Simulation summary

| Formula | Space group | Functional | Result |
|---|---|---|---|
| calcium cobalt scandium oxide (Ca6Co3ScO12) | C2, monoclinic | r²SCAN+U | shortest Co–O distance 1.90 angstrom; shortest Sc–O distance 2.10 angstrom; shortest Ca–O distance 2.32 angstrom |
| silica (SiO2) | I-43m, cubic | r²SCAN | shortest Si–O distance 1.61 angstrom |
| C1 Cd1 F1 O3 Rb1 | P-6c2, hexagonal | r²SCAN | shortest C–O distance 1.29 angstrom; shortest Cd–O distance 2.24 angstrom; shortest Cd–F distance 2.27 angstrom; shortest Rb–O distance 2.92 angstrom |
| strontium calcium telluride (SrCa5Te6) | C2/m, monoclinic | r²SCAN+rVV10 | shortest Ca–Te distance 3.14 angstrom; shortest Sr–Te distance 3.26 angstrom |
| YPd2B2C | I4/mmm | r²SCAN | shortest B–C distance 1.47 angstrom; shortest Pd–B distance 2.24 angstrom; shortest Y–C distance 2.65 angstrom |
| PtZn3 | I4/mmm | r²SCAN | shortest Pt–Zn distance 2.64 angstrom; smallest zinc–zinc separation d_min 2.64 angstrom |
| bismuth palladium selenide (BiPdSe) | P213, cubic | r²SCAN | shortest Pd–Se distance 2.65 angstrom; shortest Bi–Pd distance 2.75 angstrom |
| potassium calcium uranium oxide (K4CaU3O12) | Im-3m, cubic | r²SCAN | shortest U–O distance 1.95 angstrom; shortest Ca–O distance 2.35 angstrom; shortest K–O distance 3.04 angstrom |
| Cr1 O8 Rb1 S2 | P-3, trigonal | r²SCAN+U | shortest S–O distance 1.45 angstrom; shortest Cr–O distance 1.98 angstrom; shortest Rb–O distance 2.97 angstrom |
| aluminum selenide (Al2Se5) | C2/m, monoclinic | r²SCAN+rVV10 | shortest Al–Se distance 2.34 angstrom; smallest selenium–selenium separation d_min 2.67 angstrom |
| barium aluminosilicate (BaAl2Si2O8) | P-3, trigonal | r²SCAN | shortest Si–O distance 1.59 angstrom; shortest Al–O distance 1.70 angstrom; shortest Ba–O distance 2.81 angstrom |
| tungsten diselenide (WSe2) | P-6m2, hexagonal | r²SCAN+rVV10 | shortest W–Se distance 2.53 angstrom |
| As3 O1 Sr3 Ta1 | Pnma, orthorhombic | r²SCAN+rVV10 | shortest Ta–O distance 1.87 angstrom; shortest Ta–As distance 2.44 angstrom; shortest Sr–O distance 2.51 angstrom |
| fluorite cadmium fluoride | - | r²SCAN | shortest Cd–F distance 2.33 angstrom |
| indium aluminum nitride (InAlN2) | I-42d, tetragonal | r²SCAN | shortest Al–N distance 1.90 angstrom; shortest In–N distance 2.16 angstrom |
| rubidium cerium sulfide (RbCeS2) | R-3m, rhombohedral | r²SCAN+rVV10 | shortest Ce–S distance 2.88 angstrom; shortest Rb–S distance 3.35 angstrom |
| samarium formate (Sm(HCO2)3) | R3m, rhombohedral | r²SCAN | shortest H–C distance 1.10 angstrom; shortest C–O distance 1.25 angstrom; shortest Sm–O distance 2.42 angstrom |
| B2 Ba1 Be2 O6 | Fddd, orthorhombic | r²SCAN | shortest B–O distance 1.37 angstrom; shortest Be–O distance 1.60 angstrom; shortest Ba–O distance 2.80 angstrom |
| barium lanthanum nickel oxide (BaLa2NiO5) | Immm, orthorhombic | r²SCAN+U | shortest Ni–O distance 1.94 angstrom; shortest La–O distance 2.40 angstrom; shortest Ba–O distance 3.00 angstrom |
| zircon-type NbBO4 | - | r²SCAN | shortest B–O distance 1.47 angstrom; shortest Nb–O distance 2.05 angstrom |
| TcBr3 | Pmmn | r²SCAN+rVV10 | shortest Tc–Br distance 2.51 angstrom |
| MnSe2I12 | C2/m | r²SCAN+U+rVV10 | shortest Se–I distance 2.67 angstrom; shortest Mn–I distance 2.81 angstrom |
| cesium sodium gold fluoride (Cs2NaAuF6) | I4/mmm, tetragonal | r²SCAN | shortest Au–F distance 1.94 angstrom; shortest Na–F distance 2.20 angstrom; shortest Cs–F distance 3.04 angstrom |
| F1 Ge1 O4 P1 | Pnma, orthorhombic | r²SCAN | shortest P–O distance 1.53 angstrom; shortest Ge–O distance 1.82 angstrom; shortest Ge–F distance 1.90 angstrom |
| cadmium hydroxide (Cd(OH)2) | P-3m1, trigonal | r²SCAN+rVV10 | shortest O–H distance 0.97 angstrom; shortest Cd–O distance 2.30 angstrom |
| tantalum manganese phosphide (TaMnP) | Pnma, orthorhombic | r²SCAN | shortest Mn–P distance 2.33 angstrom; shortest Ta–P distance 2.56 angstrom |
| ZnTa2O6 | Pbcn | r²SCAN | shortest Ta–O distance 1.93 angstrom; shortest Zn–O distance 1.97 angstrom |
| barium iridium oxide (Ba4IrO6) | R-3c, rhombohedral | r²SCAN | shortest Ir–O distance 2.08 angstrom; shortest Ba–O distance 2.61 angstrom |
| Br12 Rh1 S2 | R-3m, rhombohedral | r²SCAN+rVV10 | shortest S–Br distance 2.26 angstrom; shortest Rh–Br distance 2.47 angstrom |
| zirconium phosphite (Zr(HPO3)2) | P-3m1, trigonal | r²SCAN+rVV10 | shortest H–P distance 1.40 angstrom; shortest P–O distance 1.52 angstrom; shortest Zr–O distance 2.07 angstrom |
| Cd1 Ga1 Sb1 Te1 | R3m, rhombohedral | r²SCAN+rVV10 | shortest Ga–Te distance 2.66 angstrom; shortest Ga–Sb distance 2.68 angstrom; shortest Cd–Sb distance 2.78 angstrom |
| B1 Li1 S3 Sr1 | Pnma, orthorhombic | r²SCAN | shortest B–S distance 1.82 angstrom; shortest Li–S distance 2.44 angstrom; shortest Sr–S distance 3.01 angstrom |